transition-state theory with Eckart tunneling on ωB97M-V//ωB97X-D3(BJ) predicts that the gas-phase proton-transfer reaction Ni(CH2CHCH2)2 + N2H4 → Ni(CH2CHCH2)(NH2NH) + CH3CHCH2 (remark: this method missed its lab check on rates) has a log10 of the rate constant in cm³ molecule⁻¹ s⁻¹ (100 °C, high-pressure limit) of -23.8, a log10 of the rate constant in cm³ molecule⁻¹ s⁻¹ (200 °C, high-pressure limit) of -21.8, a log10 of the rate constant in cm³ molecule⁻¹ s⁻¹ (300 °C, high-pressure limit) of -20.4 and a log10 of the rate constant in cm³ molecule⁻¹ s⁻¹ (400 °C, high-pressure limit) of -19.4.

transition-state theory with Eckart tunneling on PBE0-D3(BJ)//ωB97X-D3(BJ) predicts that the gas-phase ligand exchange IrF6 + AlCl3 → IrClF5 + AlCl2F (remark: not checked against measurements; the pair may be trapped as a complex; strong spin-orbit coupling is left out) has a log10 of the rate constant in cm³ molecule⁻¹ s⁻¹ (100 °C, high-pressure limit) of -19.8, a log10 of the rate constant in cm³ molecule⁻¹ s⁻¹ (200 °C, high-pressure limit) of -18.5, a log10 of the rate constant in cm³ molecule⁻¹ s⁻¹ (300 °C, high-pressure limit) of -17.6 and a log10 of the rate constant in cm³ molecule⁻¹ s⁻¹ (400 °C, high-pressure limit) of -16.9.

transition-state theory with Eckart tunneling on PBE0-D3(BJ)//ωB97X-D3(BJ) predicts that the gas-phase reaction Ru(C2H5)Cp(CO) + C6H5OH → RuH(OC6H5)(C2H5)Cp(CO) (second reactant: a molecular model of a phenolic hydroxyl; surface modeled: an oxidised carbon mask, or a resist) (remark: not checked against measurements) has a log10 of the rate constant in cm³ molecule⁻¹ s⁻¹ (100 °C, high-pressure limit) of -27.3, a log10 of the rate constant in cm³ molecule⁻¹ s⁻¹ (200 °C, high-pressure limit) of -25.0, a log10 of the rate constant in cm³ molecule⁻¹ s⁻¹ (300 °C, high-pressure limit) of -23.4 and a log10 of the rate constant in cm³ molecule⁻¹ s⁻¹ (400 °C, high-pressure limit) of -22.2.

transition-state theory with Eckart tunneling on ωB97M-V//ωB97X-D3(BJ) predicts that the homogeneous gas reaction Zn(C2H5)2 + H → Zn(CH3CH)(C2H5) + H2 (abstraction by H) has a log10 of the rate constant in cm³ molecule⁻¹ s⁻¹ (100 °C, high-pressure limit) of -13.4, a log10 of the rate constant in cm³ molecule⁻¹ s⁻¹ (200 °C, high-pressure limit) of -12.9, a log10 of the rate constant in cm³ molecule⁻¹ s⁻¹ (300 °C, high-pressure limit) of -12.4 and a log10 of the rate constant in cm³ molecule⁻¹ s⁻¹ (400 °C, high-pressure limit) of -12.1.

transition-state theory with Eckart tunneling on PW6B95-D3(BJ)//ωB97X-D3(BJ) gives the gas-phase protolysis SiH3N(CH3)2 + HCOOH → SiH2(N(CH3)2)(OCHO) + H2 (remark: the same calculation in ωB97M-V missed its lab check on rates) a log10 of the rate constant in cm³ molecule⁻¹ s⁻¹ (100 °C, high-pressure limit) of -26.6, a log10 of the rate constant in cm³ molecule⁻¹ s⁻¹ (200 °C, high-pressure limit) of -24.2, a log10 of the rate constant in cm³ molecule⁻¹ s⁻¹ (300 °C, high-pressure limit) of -22.6 and a log10 of the rate constant in cm³ molecule⁻¹ s⁻¹ (400 °C, high-pressure limit) of -21.5.

transition-state theory with Eckart tunneling on ωB97M-V//ωB97X-D3(BJ) predicts that the gas-phase silylation Cu(P(CH3)3)Cp + SiH4 → Cu(P(CH3)3)(SiH3) + CpH (remark: not checked against measurements) has a log10 of the rate constant in cm³ molecule⁻¹ s⁻¹ (100 °C, high-pressure limit) of -30.8, a log10 of the rate constant in cm³ molecule⁻¹ s⁻¹ (200 °C, high-pressure limit) of -27.2, a log10 of the rate constant in cm³ molecule⁻¹ s⁻¹ (300 °C, high-pressure limit) of -24.8 and a log10 of the rate constant in cm³ molecule⁻¹ s⁻¹ (400 °C, high-pressure limit) of -23.0.

transition-state theory with Eckart tunneling on ωB97M-V//ωB97X-D3(BJ) predicts that the gas-phase insertion pathway from MoO2I2 + SiCl2 to MoO2(SiCl2I)I (remark: this method missed its lab check on rates; a lower saddle may exist; overstated, as the saddle lies below the reactants; may be far slower at low pressure) has a log10 of the rate constant in cm³ molecule⁻¹ s⁻¹ (100 °C, high-pressure limit) of -9.6, a log10 of the rate constant in cm³ molecule⁻¹ s⁻¹ (200 °C, high-pressure limit) of -9.6, a log10 of the rate constant in cm³ molecule⁻¹ s⁻¹ (300 °C, high-pressure limit) of -10.1 and a log10 of the rate constant in cm³ molecule⁻¹ s⁻¹ (400 °C, high-pressure limit) of -10.9.

transition-state theory with Eckart tunneling on PW6B95-D3(BJ)//ωB97X-D3(BJ) gives gas-phase ligand exchange between MoOCl4 and SiH3N(CH3)2 to form MoO(N(CH3)2)Cl3 and SiH3Cl (remark: not checked against measurements) a log10 of the rate constant in cm³ molecule⁻¹ s⁻¹ (100 °C, high-pressure limit) of -18.4, a log10 of the rate constant in cm³ molecule⁻¹ s⁻¹ (200 °C, high-pressure limit) of -18.0, a log10 of the rate constant in cm³ molecule⁻¹ s⁻¹ (300 °C, high-pressure limit) of -17.7 and a log10 of the rate constant in cm³ molecule⁻¹ s⁻¹ (400 °C, high-pressure limit) of -17.4.

transition-state theory with Eckart tunneling on CCSD(T)//ωB97X-D3(BJ) gives the gas-phase silylation TiCl4 + SiH4 → Ti(SiH3)Cl3 + HCl (remark: not checked against measurements; its basis overbinds saddles with such heavy atoms, so the barrier is probably too low) a log10 of the rate constant in cm³ molecule⁻¹ s⁻¹ (100 °C, high-pressure limit) of -40.3, a log10 of the rate constant in cm³ molecule⁻¹ s⁻¹ (200 °C, high-pressure limit) of -34.4, a log10 of the rate constant in cm³ molecule⁻¹ s⁻¹ (300 °C, high-pressure limit) of -30.5 and a log10 of the rate constant in cm³ molecule⁻¹ s⁻¹ (400 °C, high-pressure limit) of -27.7.

transition-state theory with Eckart tunneling on ωB97M-V//ωB97X-D3(BJ) gives the gas-phase addition of SiH4 to WOF4 to form W(SiH3)(OH)F4 (remark: not checked against measurements; may be far slower at low pressure) a log10 of the rate constant in cm³ molecule⁻¹ s⁻¹ (100 °C, high-pressure limit) of -42.1, a log10 of the rate constant in cm³ molecule⁻¹ s⁻¹ (200 °C, high-pressure limit) of -36.0, a log10 of the rate constant in cm³ molecule⁻¹ s⁻¹ (300 °C, high-pressure limit) of -32.0 and a log10 of the rate constant in cm³ molecule⁻¹ s⁻¹ (400 °C, high-pressure limit) of -29.0.

transition-state theory with Eckart tunneling on PBE0-D3(BJ)//ωB97X-D3(BJ) gives the gas-phase abstraction MoO2Br2 + H → MoO2Br + HBr (remark: not checked against measurements; a far lower saddle may exist; another path may be far faster) a log10 of the rate constant in cm³ molecule⁻¹ s⁻¹ (100 °C, high-pressure limit) of -13.9, a log10 of the rate constant in cm³ molecule⁻¹ s⁻¹ (200 °C, high-pressure limit) of -13.2, a log10 of the rate constant in cm³ molecule⁻¹ s⁻¹ (300 °C, high-pressure limit) of -12.8 and a log10 of the rate constant in cm³ molecule⁻¹ s⁻¹ (400 °C, high-pressure limit) of -12.4.

transition-state theory with Eckart tunneling on ωB97M-V//ωB97X-D3(BJ) gives the reaction of MoO2F2 with SiH2Cl2 to form MoO2(SiHCl2)F and HF in the gas phase (remark: not checked against measurements) a log10 of the rate constant in cm³ molecule⁻¹ s⁻¹ (100 °C, high-pressure limit) of -39.2, a log10 of the rate constant in cm³ molecule⁻¹ s⁻¹ (200 °C, high-pressure limit) of -33.9, a log10 of the rate constant in cm³ molecule⁻¹ s⁻¹ (300 °C, high-pressure limit) of -30.5 and a log10 of the rate constant in cm³ molecule⁻¹ s⁻¹ (400 °C, high-pressure limit) of -28.0.

transition-state theory with Eckart tunneling on PBE0-D3(BJ)//ωB97X-D3(BJ) predicts that the protonolysis channel of the gas-phase MoCl4 + CH3CH(CH3)OH reaction leading to Mo(CH3CH(CH3)O)Cl3 + HCl (remark: the same calculation in ωB97M-V missed its lab check on rates; overstated, as the saddle lies below the reactants) has a log10 of the rate constant in cm³ molecule⁻¹ s⁻¹ (100 °C, high-pressure limit) of -13.3, a log10 of the rate constant in cm³ molecule⁻¹ s⁻¹ (200 °C, high-pressure limit) of -13.6, a log10 of the rate constant in cm³ molecule⁻¹ s⁻¹ (300 °C, high-pressure limit) of -13.8 and a log10 of the rate constant in cm³ molecule⁻¹ s⁻¹ (400 °C, high-pressure limit) of -13.8.

transition-state theory with Eckart tunneling on ωB97M-V//ωB97X-D3(BJ) predicts that the gas-phase ligand exchange Ir(acac)(CO)2 + SiH(CH3)3 → IrH(CO)2 + Si(CH3)3(OC(CH3)(CHC(CH3)(O))) (acac: acetylacetonate) (remark: not checked against measurements) has a log10 of the rate constant in cm³ molecule⁻¹ s⁻¹ (100 °C, high-pressure limit) of -29.1, a log10 of the rate constant in cm³ molecule⁻¹ s⁻¹ (200 °C, high-pressure limit) of -26.2, a log10 of the rate constant in cm³ molecule⁻¹ s⁻¹ (300 °C, high-pressure limit) of -24.3 and a log10 of the rate constant in cm³ molecule⁻¹ s⁻¹ (400 °C, high-pressure limit) of -23.0.

transition-state theory with Eckart tunneling on PBE0-D3(BJ)//ωB97X-D3(BJ) predicts that the gas-phase reaction Si(CH3)3(N(CH3)2) + SiH3NHSiH3 → Si(CH3)3(N(SiH3)2) + HN(CH3)2 (second reactant: a molecular model of an imide bridge; surface modeled: silicon nitride) (remark: not checked against measurements) has a log10 of the rate constant in cm³ molecule⁻¹ s⁻¹ (100 °C, high-pressure limit) of -31.3, a log10 of the rate constant in cm³ molecule⁻¹ s⁻¹ (200 °C, high-pressure limit) of -28.2, a log10 of the rate constant in cm³ molecule⁻¹ s⁻¹ (300 °C, high-pressure limit) of -26.2 and a log10 of the rate constant in cm³ molecule⁻¹ s⁻¹ (400 °C, high-pressure limit) of -24.8.

transition-state theory with Eckart tunneling on ωB97M-V//ωB97X-D3(BJ) gives the gas-phase addition of SiH4 to RuO4 to form RuO2(SiH3O)(OH) (remark: not checked against measurements; may be far slower at low pressure) a log10 of the rate constant in cm³ molecule⁻¹ s⁻¹ (100 °C, high-pressure limit) of -17.3, a log10 of the rate constant in cm³ molecule⁻¹ s⁻¹ (200 °C, high-pressure limit) of -16.2, a log10 of the rate constant in cm³ molecule⁻¹ s⁻¹ (300 °C, high-pressure limit) of -15.5 and a log10 of the rate constant in cm³ molecule⁻¹ s⁻¹ (400 °C, high-pressure limit) of -14.9.

transition-state theory with Eckart tunneling on PW6B95-D3(BJ)//ωB97X-D3(BJ) gives the homogeneous gas reaction in which RhCl(PF3) oxidatively adds CH4 to afford RhH(CH3)Cl(PF3) (remark: the same calculation in ωB97M-V missed its lab check on rates; needs a change of spin, so may be far slower; may be far slower at low pressure) a log10 of the rate constant in cm³ molecule⁻¹ s⁻¹ (100 °C, singlet path, high-pressure limit) of -14.6, a log10 of the rate constant in cm³ molecule⁻¹ s⁻¹ (200 °C, singlet path, high-pressure limit) of -14.3, a log10 of the rate constant in cm³ molecule⁻¹ s⁻¹ (300 °C, singlet path, high-pressure limit) of -14.0 and a log10 of the rate constant in cm³ molecule⁻¹ s⁻¹ (400 °C, singlet path, high-pressure limit) of -13.8.

transition-state theory with Eckart tunneling on ωB97M-V//ωB97X-D3(BJ) gives the gas-phase abstraction Pt(acac)2 + H → Pt(CH3C(O)CHC(CH2)O)(acac) + H2 (acac: acetylacetonate) (remark: not checked against measurements) a log10 of the rate constant in cm³ molecule⁻¹ s⁻¹ (100 °C, high-pressure limit) of -14.3, a log10 of the rate constant in cm³ molecule⁻¹ s⁻¹ (200 °C, high-pressure limit) of -13.4, a log10 of the rate constant in cm³ molecule⁻¹ s⁻¹ (300 °C, high-pressure limit) of -12.9 and a log10 of the rate constant in cm³ molecule⁻¹ s⁻¹ (400 °C, high-pressure limit) of -12.4.

transition-state theory with Eckart tunneling on PBE0-D3(BJ)//ωB97X-D3(BJ) gives the gas-phase addition WOCl4 + SiH4 → WH(SiH3O)Cl4 (remark: not checked against measurements; may be far slower at low pressure) a log10 of the rate constant in cm³ molecule⁻¹ s⁻¹ (100 °C, high-pressure limit) of -26.6, a log10 of the rate constant in cm³ molecule⁻¹ s⁻¹ (200 °C, high-pressure limit) of -23.7, a log10 of the rate constant in cm³ molecule⁻¹ s⁻¹ (300 °C, high-pressure limit) of -21.9 and a log10 of the rate constant in cm³ molecule⁻¹ s⁻¹ (400 °C, high-pressure limit) of -20.5.

transition-state theory with Eckart tunneling on PW6B95-D3(BJ)//ωB97X-D3(BJ) predicts that the gas-phase reaction Al(CH3CH(CH3)O)(CH3)2 + Si(OH)(NH2)3 → Al(CH3CH(CH3)O)(OSi(NH2)3)(CH3) + CH4 (second reactant: a molecular model of a silanol on nitride; surface modeled: silicon nitride) (remark: not checked against measurements; overstated, as the saddle lies below the reactants) has a log10 of the rate constant in cm³ molecule⁻¹ s⁻¹ (100 °C, high-pressure limit) of -13.4, a log10 of the rate constant in cm³ molecule⁻¹ s⁻¹ (200 °C, high-pressure limit) of -14.2, a log10 of the rate constant in cm³ molecule⁻¹ s⁻¹ (300 °C, high-pressure limit) of -14.7 and a log10 of the rate constant in cm³ molecule⁻¹ s⁻¹ (400 °C, high-pressure limit) of -15.0.

transition-state theory with Eckart tunneling on PW6B95-D3(BJ)//ωB97X-D3(BJ) gives the gas-phase formation of RhCl(CO)2 and SiH2ClCH2CHCH2 from Rh(CH2CHCH2)(CO)2 and SiH2Cl2 via ligand exchange (remark: not checked against measurements) a log10 of the rate constant in cm³ molecule⁻¹ s⁻¹ (100 °C, high-pressure limit) of -28.9, a log10 of the rate constant in cm³ molecule⁻¹ s⁻¹ (200 °C, high-pressure limit) of -26.1, a log10 of the rate constant in cm³ molecule⁻¹ s⁻¹ (300 °C, high-pressure limit) of -24.2 and a log10 of the rate constant in cm³ molecule⁻¹ s⁻¹ (400 °C, high-pressure limit) of -22.9.

transition-state theory with Eckart tunneling on ωB97M-V//ωB97X-D3(BJ) (ωB97X-V for some structures) gives the gas-phase reaction Ru(C6H6) + Si(NH2)4 → RuH(NHSi(NH2)3)(C6H6) (second reactant: a molecular model of an amino group; surface modeled: silicon nitride) (remark: not checked against measurements; in ωB97M-V at 300 °C it's limited by collisions, so only an upper bound; another of the model's groups binds in the highest saddle, which may lie too low; needs a change of spin, so may be far slower; overstated, as the saddle lies below the reactants) a log10 of the rate constant in cm³ molecule⁻¹ s⁻¹ (100 °C, singlet path, high-pressure limit) of -9.5, a log10 of the rate constant in cm³ molecule⁻¹ s⁻¹ (200 °C, singlet path, high-pressure limit) of -9.5, a log10 of the rate constant in cm³ molecule⁻¹ s⁻¹ (300 °C, singlet path, high-pressure limit) of -9.5 and a log10 of the rate constant in cm³ molecule⁻¹ s⁻¹ (400 °C, singlet path, high-pressure limit) of -9.9.

transition-state theory with Eckart tunneling on PBE0-D3(BJ)//ωB97X-D3(BJ) predicts that the gas-phase silylation Si(CH3)4 + Si2H6 → CH3Si(CH3)2SiH3 + SiH3CH3 (remark: not checked against measurements) has a log10 of the rate constant in cm³ molecule⁻¹ s⁻¹ (100 °C, high-pressure limit) of -61.3, a log10 of the rate constant in cm³ molecule⁻¹ s⁻¹ (200 °C, high-pressure limit) of -51.4, a log10 of the rate constant in cm³ molecule⁻¹ s⁻¹ (300 °C, high-pressure limit) of -45.0 and a log10 of the rate constant in cm³ molecule⁻¹ s⁻¹ (400 °C, high-pressure limit) of -40.4.

transition-state theory with Eckart tunneling on r²SCAN-D4//ωB97X-D3(BJ) gives the gas-phase addition OsO4 + CH4 → OsO2(CH3O)(OH) (remark: not checked against measurements; may be far slower at low pressure) a log10 of the rate constant in cm³ molecule⁻¹ s⁻¹ (100 °C, high-pressure limit) of -35.3, a log10 of the rate constant in cm³ molecule⁻¹ s⁻¹ (200 °C, high-pressure limit) of -30.5, a log10 of the rate constant in cm³ molecule⁻¹ s⁻¹ (300 °C, high-pressure limit) of -27.3 and a log10 of the rate constant in cm³ molecule⁻¹ s⁻¹ (400 °C, high-pressure limit) of -25.0.